Simulation summary

ZrFeNiSi2 (100) [I-4m2] (5.6 Å film) was studied in HSE06 (remark: doubtful: it includes the strain energy of another functional's geometry), where its surface energy per unit area equals 2.04 J/m².
Within PBEsol, YSeO3F [P2_1/m] is found to have a volume per atom of 16.5 Å³/atom.
Within r2SCAN+rVV10, Sr3BeN2O (110) [P4/mmm] (5.3 Å film) is found to have a theoretical smallest direct gap of 1.150 eV.
Within r2SCAN50, the point defect Vac_V[0] in Al2V2O7 [C2/c] (44-atom cell) is found to have a theoretical HOMO-LUMO energy gap ΔE_HL of 5.181 eV, a total magnetic moment per cell of 3 μ_B and a maximum spin magnetic moment on a single atom of 0.823 μ_B.
Within r2SCAN, the point defect Ge_O (6-fold site) in T′-La2CuO4 [I4/mmm] (1 in 20) is found to have a N(E) within ~0.4 eV of E_F of 0.142 states/eV per atom.
The point defect V_Mg[0] in K2Mg2Si2O7 [P-31m] (39-atom cell, from the pure elements) was studied in r2SCAN+D3(BJ), where its defect formation enthalpy ΔH_f equals 10.24 eV.
Ba2Pt (11-20) [R-3m] (11.3 Å film) was studied in r2SCAN, where its N(E) within ~0.2 eV of E_F equals 0.630 states/eV per atom.
A free-standing 2D crystal of ScInS3 [P2_1/m] (2 layers) was studied in HSEsol, where its ionisation energy equals 7.11 eV.
Within N12, the point defect Lu_Hf (site 2 of 2) in Hf3N4 [C2/m] (1 in 12) (remark: doubtful: the moment doesn't fit the electron count, so bands are partly filled on this k-mesh) is found to have a total magnetic moment per cell of 0.624 μ_B and a maximum spin magnetic moment on a single atom of 0.063 μ_B.
Na2TiNi2S4 (010) [C2/m] (5.2 Å film) was studied in HSE06, where its magnetic moment equals 0.30 Bohr magnetons per atom.
Within r2SCAN, BaAg2GaSn (100) [P4/nmm] (4.7 Å film) is found to have a mean NN distance of 2.785 Å, a height difference between the highest and lowest nuclei in the film of 2.648 Å and a smallest interatomic separation of 2.574 Å.
The point defect Mo_Sn in kesterite-type Cu2ZnSnSe4 (1 in 4) was studied in r2SCAN, where its lattice parameter a equals 5.680 Å, its unit-cell edge length c equals 11.31 Å, its mean distance between the dopant and its 4 nearest neighbours equals 2.457 Å and its ΔV_atom/V_atom equals -1.265 %.
BeHg2PbS4 [P-42m] was studied in optB86b-vdW, where its ΔE_f equals -0.42 eV/atom.
A neutral Cu vacancy (next to 8 Cu, 2 Pd and 2 Pt) in PtPdCu6 [P4/mmm] (32-atom cell) was studied in r2SCAN, where its mean radial shift ⟨Δr⟩ of the defect's first neighbours (negative if inward) equals -0.020 Å and its greatest distance moved by any host atom equals 0.065 Å.
ordered Cd0.5Zn0.5Se (100) [Pmn2_1] (8.2 Å film) was studied in SCAN, where its ionisation energy equals 6.09 eV.
Ta2TeSe2 [Pm] was studied in PBEsol, where its ΔE_f equals -0.62 eV/atom.
ordered Hg0.2Zn0.8S0.4Te0.6 [Cm] was studied in LDA (remark: doubtful: it includes the strain energy of another functional's geometry), where its ΔE_f equals -0.39 eV/atom.
Within r2SCAN, the point defect Zr_Ca[0] in Ca2ZrPd9 [P4/mmm] (24-atom cell) is found to have a mean radial shift ⟨Δr⟩ of the defect's first neighbours (negative if inward) of -0.054 Å and a greatest distance moved by any host atom of 0.089 Å.
Within r2SCAN+D4, ordered Cd0.4Hg0.6S0.2Te0.8 (010) [Cm] (4.5 Å film) is found to have an ionisation energy of 5.48 eV.
Within r2SCAN, the point defect In_Sb in Cu3SbSe4 [I-42m] (1 in 4) is found to have a substitutional energy of -1.38 eV.
A (10-10)-oriented slab of CaHgSn (about 8 Å thick) was studied in PBEsol, where its work function φ equals 4.16 eV.
A neutral Pd vacancy in PdGaO2 [P63/mmc] (32-atom cell) was studied in r2SCAN, where its N(E) within ~0.4 eV of E_F equals 0.316 states/eV per atom.
Within r2SCAN, the point defect V_Au[0] (site 1 of 2) in Sr2Au3Bi [Fmmm] (36-atom cell) is found to have a mean radial shift ⟨Δr⟩ of the defect's first neighbours (negative if inward) of -0.046 Å and a greatest distance moved by any host atom of 0.069 Å.
Sc2VO5 [I-4] was studied in HSE12 (remark: doubtful), where its theoretical width of the largest electronic gap close to E_F equals 2.368 eV.
The point defect V_Sb[0] in ordered LiBaP0.5Sb0.5 [P-6m2] (24-atom cell) was studied in HSE06, where its theoretical width of the largest electronic gap close to E_F equals 0.807 eV and its theoretical HOMO-LUMO energy gap ΔE_HL equals 0.000 eV.
W substituting for Hf in HfMnAu4 [P4/mmm] (1 in 4) was studied in PET-OMat-S (machine-learned potential), where its substitutional energy equals 3.24 eV.
Within r2SCAN, CoCu3Al6 (11-20) [P3m1] (4.1 Å film) is found to have a N(E) within ~0.2 eV of E_F of 0.516 states/eV per atom.
Mg4Zn3O7 [Imm2] was studied in LC-ωPBE, where its theoretical width of the largest electronic gap close to E_F equals 9.605 eV and its theoretical HOMO-LUMO energy gap ΔE_HL equals 9.605 eV.
Within optPBE-vdW, the point defect Ge_V in CsVCl6 [F-43m] (1 in 4) is found to have a theoretical width of the largest electronic gap close to E_F of 0.737 eV and a theoretical HOMO-LUMO energy gap ΔE_HL of 0.000 eV.
ZnIn2VO6 [P1] was studied in HSE06, where its lattice parameter a equals 5.200 Å, its unit-cell parameter b equals 5.311 Å and its unit-cell edge length c equals 5.588 Å.
ordered CdS0.5Se0.5 [I4_1/amd] was studied in r2SCAN, where its lattice parameter a equals 5.576 Å and its unit-cell edge length c equals 11.13 Å.
TiCoNi4Al4 [Cm] was studied in EAM (force field), where its lowest Γ-point phonon frequency excluding acoustic modes (imaginary reported as negative) equals 70.56 cm-1.